Simulation summary

| Compound | Functional | Remark | Activation energy from the adsorbed reactant [eV] |
|---|---|---|---|
| isomerization of the cyclic adsorbate cyclo[CCCHCH(O)CH]* to ring-opened CHCCCHCHO* on Ir(100) | r2SCAN+rVV10//rev-vdW-DF2 | the same calculation in rev-vdW-DF2 missed its lab check | 1.13 |